Compound & Symmetry & System & Method & Lattice constant a [Å] & Cell length b [Å] & Lattice constant c [Å] & D$_{calc}$ [g/cm3] & Nearest-neighbor distance averaged over all atoms [Å] & Shortest Hg nearest-neighbour distance [Å] \\
\hline
orthorhombic ordered Cd$_{0.5}$Hg$_{0.5}$Se$_{0.5}$Te$_{0.5}$ & Pmm2 & biaxially strained by +3% in the (010) plane & r2SCAN meta-GGA & 4.650 & 4.400 & 6.520 & 6.467 & 2.749 & 2.763 \\